Calculated properties

formula, system, theory, remark, result
OH-terminated amorphous Al₂O₃ (7.2 OH nm⁻²), "reaction Mo(cht)(CO)3 → Mo(cht)(CO)2* + CO (Mo(cht)(CO)3 = tricarbonyl(cycloheptatriene)molybdenum) at a full inhibitor layer of (dimethylamino)trimethylsilane (bound by SiMe3(NMe2) + H* → SiC3H9* + C2H7N; 2.7 per nm²), less one molecule per cell,, 10 Pa gas pressure, 1.11 nm² cell", transition-state theory on HSE06-D3(BJ)//r²SCAN+rVV10, not checked against measurements; an unconfirmed saddle; one patch of a glass that a learned potential made; the slab has a lower form; with estimated vibrations, Arrhenius activation energy of the reaction from the adsorbed state at 250 °C 1.76 eV; log10 of the forward rate constant from the adsorbed state (s⁻¹) at 250 °C -3.9; log10 of the reverse rate constant in s⁻¹ at 250 °C 2.9; log10 γ (γ = reaction probability per collision) at 250 °C -14.2
OH-terminated amorphous SiO₂ (4.1 OH nm⁻²), "reaction OH* + Hhfac → hfac* + H2O (Hhfac = hexafluoroacetylacetone (enol)), 10 Pa gas pressure, 1.45 nm² cell", transition-state theory on rev-vdW-DF2//r²SCAN+rVV10, this method missed its lab check on sticking probabilities; one patch of a glass that a learned potential made; the slab has a lower form, Arrhenius activation energy of the reaction from the adsorbed state at 250 °C 1.09 eV; log10 of the forward rate constant from the adsorbed state (s⁻¹) at 250 °C 0.2; log10 of the reverse rate constant in s⁻¹ at 250 °C 4.9; log10 γ (γ = reaction probability per collision) at 250 °C -11.5
bare Cu(111) surface, "reaction HfCl4 → HfCl3* + Cl*, 10 Pa gas pressure, 0.88 nm² cell", transition-state theory on r²SCAN+rVV10, this method missed its lab check on sticking probabilities, "Arrhenius activation energy of the reaction from the adsorbed state at 250 °C 0.13 eV; log10(ν / s⁻¹) of the reaction out of the adsorbed state at 250 °C 12.8; log10 of the forward rate constant from the adsorbed state (s⁻¹) at 250 °C 11.6; log10 of the reverse rate constant in s⁻¹ at 250 °C 11.4; log10 of the site-normalised forward rate (s⁻¹) at 250 °C, reverse step neglected 4.1"
a-Si₃N₄ with 4.3 NH₂/nm² and 4.3 NH/nm², "reaction N-H* + RuCp2 → N-Ru(C5H5)* + CpH (RuCp2 = bis(cyclopentadienyl)ruthenium) at a full inhibitor layer of butanal (bound by butanal → C4H8O*; 0.9 per nm²), 10 Pa gas pressure, 1.16 nm² cell", transition-state theory on rev-vdW-DF2//r²SCAN+rVV10, not checked against measurements; its edge-sharing tetrahedra may be unusually reactive; one patch of a glass that a learned potential made; the slab has a lower form; with estimated vibrations, "Arrhenius activation energy of the reaction from the adsorbed state at 250 °C 2.29 eV; log10 of the forward rate constant from the adsorbed state (s⁻¹) at 250 °C -10.3; log10 of the reverse rate constant in s⁻¹ at 250 °C 7.6; Arrhenius activation energy of the gaseous product's desorption step, 250 °C 1.05 eV; log10 of the desorption rate constant of the gaseous product in s⁻¹ at 250 °C 8.3; log10 γ (γ = reaction probability per collision) at 250 °C -20.1"
bare W(110) surface, "reaction SiH2I2 → SiH2I* + I* at a full inhibitor layer of butanethiol (bound by BuSH → C4H9* + S* + ½ H2; 2.7 per nm²), 10 Pa gas pressure, 1.48 nm² cell", transition-state theory on optB88-vdW//r²SCAN+rVV10, "not checked against measurements; from a constrained structure, not a true saddle; the inhibitors move aside, over an unknown barrier; the top may be a constrained point on the way into the layer; with estimated vibrations", Arrhenius activation energy of the reaction from the adsorbed state at 400 °C 1.16 eV; log10 of the forward rate constant from the adsorbed state (s⁻¹) at 400 °C 3.5; log10 γ (γ = reaction probability per collision) at 400 °C -9.1
amorphous Ta2O5 with 4.7 OH per nm², "reaction O-H* + HfI4 → O-HfI3* + HI, 1.27 nm² cell, gas at 10 Pa", transition-state theory on rev-vdW-DF2//r²SCAN+rVV10, this method missed its lab check on sticking probabilities; includes a surface proton's move; one patch of a glass that a learned potential made; the slab has a lower form, Arrhenius activation energy of the reaction from the adsorbed state at 250 °C 0.79 eV; log10 of the forward rate constant from the adsorbed state (s⁻¹) at 250 °C 4.0
hydroxylated m-ZrO₂(1̄11) slab carrying 4.5 bridging OH per nm², "reaction O-H* + Hf(NMe2)4 → O-Hf(NMe2)3* + HNMe2 (Hf(NMe2)4 = tetrakis(dimethylamido)hafnium) at a full inhibitor layer of butanal (bound by butanal + H* → C4H9O*; 3.0 per nm²), less one molecule per cell,, 10 Pa gas pressure, 1.33 nm² cell", transition-state theory on HSE06-D3(BJ)//r²SCAN+rVV10, not checked against measurements; an unconfirmed saddle; with estimated vibrations, Arrhenius activation energy of the reaction from the adsorbed state at 250 °C 0.43 eV; log10 of the forward rate constant from the adsorbed state (s⁻¹) at 250 °C 9.0; log10 of the reverse rate constant in s⁻¹ at 250 °C 10.5; log10 γ (γ = reaction probability per collision) at 250 °C 0.0
OH-terminated amorphous HfO₂ (6.7 OH nm⁻²), "reaction O-H* + Hf(NMe2)4 → O-Hf(NMe2)3* + HNMe2 (Hf(NMe2)4 = tetrakis(dimethylamido)hafnium) at a full inhibitor layer of chlorotrimethylsilane (bound by SiMe3Cl + H* → SiC3H9* + HCl; 2.5 per nm²), less one molecule per cell,, 10 Pa gas pressure, 1.19 nm² cell", transition-state theory on rev-vdW-DF2//r²SCAN+rVV10, "not checked against measurements; from a constrained structure, not a true saddle; one patch of a glass that a learned potential made; with estimated vibrations", Arrhenius activation energy of the reaction from the adsorbed state at 250 °C 0.30 eV; log10 of the forward rate constant from the adsorbed state (s⁻¹) at 250 °C 7.0; log10 of the reverse rate constant in s⁻¹ at 250 °C 11.3; log10 γ (γ = reaction probability per collision) at 250 °C -4.3